crystal & symmetry & case & functional & ¹⁷O HFC principal value A$_{ii}$ (lowest in magnitude) [MHz] & intermediate-magnitude principal value of the ¹⁷O hyperfine tensor [MHz] & principal component of A(¹⁷O) with the largest absolute value [MHz] & core contribution to the ¹⁷O Fermi contact term [MHz] \\
\hline
monoclinic HfO2 & P21/c & La on Hf's site next to Nb on Hf's site, charge +2, spin 1, about C1 symmetry, nucleus: O with 3 Hf at 2.13 to 2.16 Å, 1 O at 2.36 Å and 1 La at 2.37 Å, 2.36 Å from the atom with the most spin & HSE06 & 1.59 & 1.77 & -14.4 & 4.40 \\
α-Al$_{2}$O$_{3}$ & - & mercury substitutional on aluminum, charge 0, spin 1/2, about C1 symmetry, nucleus: O with 3 Al at 1.80 to 1.92 Å and 1 Hg at 2.09 Å, 2.83 Å from the atom with the most spin & HSE06 & 4.54 & 4.69 & -16.6 & 5.51 \\